At the r²SCAN+U and PBEsol+U level, Sr2NiIrO6 (P1) (remark: signs depend on the cell's orientation) shows a piezoelectric polarisation per unit strain, e21 of -0.05 C/m², a piezoelectric polarisation per unit strain, e22 of 0.05 C/m², a piezoelectric polarisation per unit strain, e23 of -0.05 C/m², a piezoelectric polarisation per unit strain, e24 of 0.03 C/m², a piezoelectric polarisation per unit strain, e25 of 0.08 C/m² and a piezoelectric polarisation per unit strain, e26 of -0.53 C/m².
At the r²SCAN+U and HSE06 level, Lu2V2O7 (P1) (remark: signs depend on the cell's orientation) shows a piezoelectric polarisation per unit strain, e21 of 0.04 C/m², a piezoelectric polarisation per unit strain, e22 of 0.03 C/m², a piezoelectric polarisation per unit strain, e23 of -0.10 C/m², a piezoelectric polarisation per unit strain, e24 of -0.04 C/m², a piezoelectric polarisation per unit strain, e25 of 0.13 C/m² and a piezoelectric polarisation per unit strain, e26 of -0.02 C/m².
At the r2SCAN level, Cd5(BO3)3F (Cm) (remark: signs depend on the cell's orientation) shows a piezoelectric polarisation per unit strain, e31 of 0.56 C/m², a piezoelectric polarisation per unit strain, e32 of 1.04 C/m², a piezoelectric polarisation per unit strain, e33 of 0.07 C/m² and a piezoelectric polarisation per unit strain, e35 of -0.13 C/m².
According to r2SCAN, K3Na2LiTeO6 (Cc) (remark: signs depend on the cell's orientation) has a piezoelectric polarisation per unit strain, e31 of 0.15 C/m², a piezoelectric polarisation per unit strain, e32 of -0.33 C/m², a piezoelectric polarisation per unit strain, e33 of 0.70 C/m² and a piezoelectric polarisation per unit strain, e35 of -0.15 C/m².
According to r2SCAN, BaNb2F12 (P1) (remark: signs depend on the cell's orientation) has a piezoelectric polarisation per unit strain, e21 of 0.02 C/m², a piezoelectric polarisation per unit strain, e22 of 0.08 C/m², a piezoelectric polarisation per unit strain, e23 of -0.17 C/m², a piezoelectric polarisation per unit strain, e24 of -0.02 C/m², a piezoelectric polarisation per unit strain, e25 of -0.10 C/m² and a piezoelectric polarisation per unit strain, e26 of -0.07 C/m².
According to r²SCAN+U and HSE06, doubly ordered perovskite NaYNiWO6 (remark: signs depend on the cell's orientation) has a piezoelectric polarisation per unit strain, e34 of 0.50 C/m² and a piezoelectric polarisation per unit strain, e36 of 0.00 C/m².
According to r2SCAN, HfZrSi2O8 (I-4m2) (remark: signs depend on the cell's orientation) has a piezoelectric polarisation per unit strain, e15 of 0.02 C/m² and a piezoelectric polarisation per unit strain, e31 of 0.00 C/m².
According to r²SCAN+rVV10 and r²SCAN, Ga7Te10 (R32) (remark: signs depend on the cell's orientation) has a piezoelectric polarisation per unit strain, e11 of -0.02 C/m² and a piezoelectric polarisation per unit strain, e14 of 0.04 C/m².
According to r2SCAN, K2HAsO4·6H2O (Cc) (remark: signs depend on the cell's orientation) has a piezoelectric polarisation per unit strain, e11 of 0.12 C/m², a piezoelectric polarisation per unit strain, e12 of 0.00 C/m², a piezoelectric polarisation per unit strain, e13 of 0.09 C/m², a piezoelectric polarisation per unit strain, e15 of -0.03 C/m², a piezoelectric polarisation per unit strain, e24 of 0.09 C/m² and a piezoelectric polarisation per unit strain, e26 of 0.01 C/m².
According to r2SCAN, high-pressure orthorhombic iron tetraphosphide (remark: signs depend on the cell's orientation) has a piezoelectric polarisation per unit strain, e14 of -0.14 C/m², a piezoelectric polarisation per unit strain, e25 of -0.34 C/m² and a piezoelectric polarisation per unit strain, e36 of 0.17 C/m².
According to r²SCAN and HSE06, wurtzite-stannite Cu2MnSiSe4 (remark: signs depend on the cell's orientation) has a piezoelectric polarisation per unit strain, e15 of 0.00 C/m², a piezoelectric polarisation per unit strain, e24 of 0.04 C/m², a piezoelectric polarisation per unit strain, e31 of 0.11 C/m², a piezoelectric polarisation per unit strain, e32 of 0.09 C/m² and a piezoelectric polarisation per unit strain, e33 of -0.17 C/m².
According to r2SCAN, Li4Ga3Si3O12Br sodalite (remark: signs depend on the cell's orientation) has a piezoelectric polarisation per unit strain, e14 of 0.17 C/m².
According to r2SCAN, LaVN3 (P1) (remark: signs depend on the cell's orientation) has a piezoelectric polarisation per unit strain, e31 of -1.33 C/m², a piezoelectric polarisation per unit strain, e32 of -0.15 C/m², a piezoelectric polarisation per unit strain, e33 of -2.04 C/m², a piezoelectric polarisation per unit strain, e34 of 0.52 C/m², a piezoelectric polarisation per unit strain, e35 of 0.30 C/m² and a piezoelectric polarisation per unit strain, e36 of -0.10 C/m².
According to r2SCAN, Y4Zr3O12 (P1) (remark: signs depend on the cell's orientation) has a piezoelectric polarisation per unit strain, e31 of -0.05 C/m², a piezoelectric polarisation per unit strain, e32 of -0.67 C/m², a piezoelectric polarisation per unit strain, e33 of -0.12 C/m², a piezoelectric polarisation per unit strain, e34 of 0.13 C/m², a piezoelectric polarisation per unit strain, e35 of 0.25 C/m² and a piezoelectric polarisation per unit strain, e36 of 0.21 C/m².
At the r2SCAN level, AgCuGa2O4 (P-6m2) (remark: signs depend on the cell's orientation) shows a piezoelectric polarisation per unit strain, e22 of 0.01 C/m².
According to r²SCAN+rVV10 and r²SCAN, Ca2ZnBi2 (Cmc21) (remark: signs depend on the cell's orientation) has a piezoelectric polarisation per unit strain, e15 of -0.06 C/m², a piezoelectric polarisation per unit strain, e24 of -0.18 C/m², a piezoelectric polarisation per unit strain, e31 of -0.38 C/m², a piezoelectric polarisation per unit strain, e32 of -0.75 C/m² and a piezoelectric polarisation per unit strain, e33 of 1.57 C/m².
At the r2SCAN level, BaZrGe2O7 (C2) (remark: signs depend on the cell's orientation) shows a piezoelectric polarisation per unit strain, e34 of -0.16 C/m² and a piezoelectric polarisation per unit strain, e36 of -0.28 C/m².
According to r2SCAN, ZnSc2GeO6 (R3) (remark: signs depend on the cell's orientation) has a piezoelectric polarisation per unit strain, e11 of -0.24 C/m², a piezoelectric polarisation per unit strain, e14 of 0.16 C/m², a piezoelectric polarisation per unit strain, e15 of -0.49 C/m², a piezoelectric polarisation per unit strain, e22 of -0.12 C/m², a piezoelectric polarisation per unit strain, e31 of -1.96 C/m² and a piezoelectric polarisation per unit strain, e33 of -2.98 C/m².
At the r²SCAN+rVV10 and r²SCAN level, Ca4BiSbO (I4mm) (remark: signs depend on the cell's orientation) shows a piezoelectric polarisation per unit strain, e15 of -0.01 C/m², a piezoelectric polarisation per unit strain, e31 of -0.04 C/m² and a piezoelectric polarisation per unit strain, e33 of 1.61 C/m².
At the r2SCAN level, MgTiIrAl (F-43m) (remark: signs depend on the cell's orientation) shows a piezoelectric polarisation per unit strain, e14 of -0.26 C/m².
At the r²SCAN+U and HSE06 level, HfV3O9 (Cc) (remark: signs depend on the cell's orientation) shows a piezoelectric polarisation per unit strain, e31 of -0.14 C/m², a piezoelectric polarisation per unit strain, e32 of -0.17 C/m², a piezoelectric polarisation per unit strain, e33 of 0.01 C/m² and a piezoelectric polarisation per unit strain, e35 of 0.02 C/m².
At the r2SCAN level, BeZnGe2As4 (I-4) (remark: signs depend on the cell's orientation) shows a piezoelectric polarisation per unit strain, e14 of -0.13 C/m², a piezoelectric polarisation per unit strain, e15 of 0.02 C/m², a piezoelectric polarisation per unit strain, e31 of 0.03 C/m² and a piezoelectric polarisation per unit strain, e36 of -0.15 C/m².
According to r2SCAN, Bi6TiO8(PO4)2 (C2) (remark: signs depend on the cell's orientation) has a piezoelectric polarisation per unit strain, e14 of 0.20 C/m², a piezoelectric polarisation per unit strain, e16 of -0.01 C/m², a piezoelectric polarisation per unit strain, e21 of -1.14 C/m², a piezoelectric polarisation per unit strain, e22 of -2.97 C/m², a piezoelectric polarisation per unit strain, e23 of -1.33 C/m² and a piezoelectric polarisation per unit strain, e25 of -0.46 C/m².
At the r2SCAN level, CaMgIn4S8 (R3m) (remark: signs depend on the cell's orientation) shows a piezoelectric polarisation per unit strain, e15 of -0.17 C/m², a piezoelectric polarisation per unit strain, e22 of 0.31 C/m², a piezoelectric polarisation per unit strain, e31 of -0.24 C/m² and a piezoelectric polarisation per unit strain, e33 of 0.49 C/m².